{"compound": "AgBr4K3", "space_group": "Pm-3m", "method": "r²SCAN", "remark": "doubtful: it includes the strain energy of another functional's geometry", "AgBr–KBr mixing energy (Fm-3m endmembers as reference) [meV/atom]": 64.37}